DFT results

PBEsol gives rock salt TaC [Fm3̄m] (+3.6% uniaxial strain along [001]) a density of 14.27 g/cm3, an average nearest-neighbour interatomic distance of 2.209 Å, a shortest Ta nearest-neighbour distance of 2.209 Å, a longest Ta–X distance (X = first-shell neighbor) of 2.300 Å and a mean transverse normal strain of -0.495 %. Experimentally, unstrained TaC (cubic, Fm-3m) has a density of 14.65 g/cm³ (single crystal, 298 K).